formula & case & functional & remark & common logarithm of the limiting high-pressure reaction probability per collision at 100 °C & common logarithm of the limiting high-pressure reaction probability per collision at 200 °C & common logarithm of the limiting high-pressure reaction probability per collision at 300 °C & common logarithm of the limiting high-pressure reaction probability per collision at 400 °C \\
\hline
the gas-phase protolysis B(CH3)3 + CH3SH → B(CH3)2(SCH3) + CH4 & - & transition-state theory with Eckart tunneling on ωB97M-V//ωB97X-D3(BJ) & this method missed its lab check on rates & -18.6 & -15.8 & -14.0 & -12.6 \\
reaction of Ta(NH$_2$)$_3$Cl$_2$ with NH$_3$ to form Ta(NH$_2$)$_4$Cl and HCl in the gas phase & - & transition-state theory with Eckart tunneling on ωB97M-V//ωB97X-D3(BJ) & this method missed its lab check on rates & -10.8 & -9.4 & -8.6 & -7.9 \\
gas-phase protolysis Ti(CH3)2Cp2 + HI → Ti(CH3)Cp2I + CH4 & - & transition-state theory with Eckart tunneling on ωB97M-V//ωB97X-D3(BJ) & this method missed its lab check on rates & -7.0 & -6.7 & -6.4 & -6.2 \\
gas-phase abstraction reaction between Pt(acac)2 and chlorine atoms producing Pt(CH$_3$C(O)CHC(CH$_2$)O)(acac) plus HCl & acac: acetylacetonate & transition-state theory with Eckart tunneling on ωB97M-V//ωB97X-D3(BJ) & not checked against measurements & -1.3 & -1.5 & -1.6 & -1.6 \\